{"formula": "BaSrH2I2", "sg": "P4mm", "xc": "DFT-r2SCAN", "formation energy [eV per atom]": -1.39}
{"formula": "Mg3GeSe4", "sg": "R3m, No. 160", "xc": "r²SCAN+rVV10", "formation energy [eV per atom]": -1.14}
{"formula": "Mg2B2O5", "sg": "P-1", "xc": "DFT-r2SCAN", "formation energy [eV per atom]": -2.85}
{"formula": "Hf3CdC", "sg": "Pm-3m, No. 221", "xc": "DFT-PBE", "formation energy [eV per atom]": -0.40}
{"formula": "K2TaNbO6", "sg": "R3m, No. 160", "xc": "DFT-r2SCAN", "formation energy [eV per atom]": -2.85}
{"formula": "MgCo2B2", "sg": "Fddd, No. 70", "xc": "DFT-r2SCAN", "formation energy [eV per atom]": -0.16}
{"formula": "Ra7BaPt", "sg": "Immm", "xc": "DFT-r2SCAN", "formation energy [eV per atom]": -0.24}
{"formula": "Rb2Ni3Se4", "sg": "Fmmm, No. 69", "xc": "r²SCAN+rVV10", "formation energy [eV per atom]": -0.75}
{"formula": "MoGeAs", "sg": "C2/m, No. 12", "xc": "r²SCAN+rVV10", "formation energy [eV per atom]": -0.18}
{"formula": "PtSeI", "sg": "P42/mmc", "xc": "r²SCAN+rVV10", "formation energy [eV per atom]": -0.30}
{"formula": "DyCuOTe", "sg": "P4/nmm", "xc": "DFT-r2SCAN", "formation energy [eV per atom]": -2.04}
{"formula": "Zr5Sb4", "sg": "P6_3/mcm, No. 193", "xc": "DFT-r2SCAN", "formation energy [eV per atom]": -0.78}
{"formula": "KCdF3", "sg": "P4/mbm, No. 127", "xc": "DFT-r2SCAN", "formation energy [eV per atom]": -2.70}
{"formula": "Hg2MoO4", "sg": "C2/c, No. 15", "xc": "DFT-r2SCAN", "formation energy [eV per atom]": -1.36}
{"formula": "CsGa2AsS2", "sg": "P-4m2, No. 115", "xc": "DFT-r2SCAN", "formation energy [eV per atom]": -0.90}
{"formula": "CsTi2Bi2O", "sg": "P4/mmm, No. 123", "xc": "r²SCAN+rVV10", "formation energy [eV per atom]": -1.27}
{"formula": "LiMoIr6", "sg": "P-6m2, No. 187", "xc": "DFT-r2SCAN", "formation energy [eV per atom]": -0.20}
{"formula": "Rb2NaYCl6", "sg": "Fm-3m", "xc": "r²SCAN+rVV10", "formation energy [eV per atom]": -2.48}
{"formula": "ThPdIn", "sg": "P-62m, No. 189", "xc": "r²SCAN+rVV10", "formation energy [eV per atom]": -0.81}
{"formula": "TlTaS3", "sg": "Pnma, No. 62", "xc": "r²SCAN+rVV10", "formation energy [eV per atom]": -0.96}
{"formula": "Th2InH4", "sg": "I4/mcm", "xc": "DFT-r2SCAN", "formation energy [eV per atom]": -0.55}
{"formula": "Sr3Ag2", "sg": "R-3", "xc": "r²SCAN+rVV10", "formation energy [eV per atom]": -0.21}
{"formula": "CsRu2As2", "sg": "I4/mmm, No. 139", "xc": "DFT-r2SCAN", "formation energy [eV per atom]": -0.49}
{"formula": "Ba2Sc2Ge2O", "sg": "I4/mmm, No. 139", "xc": "r²SCAN+rVV10", "formation energy [eV per atom]": -1.58}
{"formula": "Ag3SbSe4", "sg": "Pmn21", "xc": "r²SCAN+rVV10", "formation energy [eV per atom]": -0.12}
{"formula": "ScSnH", "sg": "P-6m2, No. 187", "xc": "DFT-r2SCAN", "formation energy [eV per atom]": -0.62}
{"formula": "Cs2PdCl4F", "sg": "Amm2, No. 38", "xc": "DFT-r2SCAN", "formation energy [eV per atom]": -1.70}
{"formula": "KVMo2O9", "sg": "Cm, No. 8", "xc": "DFT-r2SCAN", "formation energy [eV per atom]": -2.25}
{"formula": "half-Heusler LiInGe", "xc": "DFT-r2SCAN", "formation energy [eV per atom]": -0.33}
{"formula": "ScP2O6F", "sg": "I-42d", "xc": "DFT-PBEsol", "formation energy [eV per atom]": -2.75}
{"formula": "hexagonal Mg3BN3", "xc": "DFT-HSE06", "formation energy [eV per atom]": -0.90}
{"formula": "Sm3TaO7", "sg": "Ama2, No. 40", "xc": "DFT-PBEsol", "formation energy [eV per atom]": -3.40}